HISS predicts that Ni2NbTaSi2 [Pmn2_1, #31] has a theoretical E_gap of 0.0 eV.

rMS-RPBEl predicts that Zn2Ni5As [I4/mmm, #139] has a theoretical E_gap of 0.0 eV.